First-principles data

Crystal; Space group; Case; Theory; Remark; Result
a single Cu adatom on Cu(111) under 3% of biaxial tension; -; -; DFT (PBEsol); the same calculation in r2SCAN+rVV10 missed its lab check on metal adatoms; adsorption energy from the free atom (negative if bound) -3.092 eV
amorphous SiO2 surface model (OH coverage = 4.1 nm⁻²); -; "band of the bend of OH bonded to Si (mixed with the Si-O stretch of OH bonded to Si; 3 modes per cell) at the reacting site after the step O-H* + O-HfCl3* → (O)2HfCl2* + HCl (earlier: HfCl4 binds at O-H and loses Cl as HCl), simulation cell of 1.5 nm²"; rev-vdW-DF2; "not checked against measurements; one small patch, and a learned potential made the glass; the product may have lower forms; less sure, as it couples to atoms that were held"; infrared intensity (per cell, field normal to the surface) 91 km/mol
amorphous InGaZnO4 of low density (4.75 g/cm³); -; "Ga atom (bonded to 4 O; 3.73 Å from the defect) at an O vacancy holding one H (charge -1; as H on metal; the missing O was bonded to 2 In, 1 Ga and 1 Zn; nearest metals Ga at 1.7 Å, Zn at 2.6 Å, In at 2.6 Å, In at 3.0 Å and Zn at 3.4 Å)"; HSE06 on r²SCAN geometries; "such values missed their lab check; a learned potential made the glass; it may ionize in a larger cell; metals trap two of the electrons, and in HSE06 such forms are almost never as stable as charge +1; includes a lasting rearrangement of the glass"; quadrupole coupling C_Q of ⁷¹Ga -26.7 MHz
Ir; Fm-3m, #225; Al_Ir-C_i pair, cell with 108 lattice sites, defect–defect distance 3.40 Å, 3 bridging host atoms, C 6-fold coordinated to Ir; DFT (r2SCAN); -; shortest C-Ir distance 2.03 Å